Computed values

Q: What does DFT (r2SCAN) give for Ca$_{3}$MgZn$_{2}$N$_{2}$P$_{2}$ (No. 6)?
A: The P-site bond length averaged over the 2 nearest neighbours is 2.317 Å.